gaseous Cu(iPr-amd), 10 Pa in 100 Pa of N2, iPr-amd: N,N'-diisopropylacetamidinate by unimolecular rate theory on CCSD(T)//PBE0-D3(BJ) (remark: the same calculation in ωB97M-V missed its lab check on main-group rates; the vapour is mostly oligomers, which may decompose faster; faster routes may be missing) -> log10 of the total one-step unimolecular decomposition rate by way of monomers in s⁻¹ (400 °C) -1.0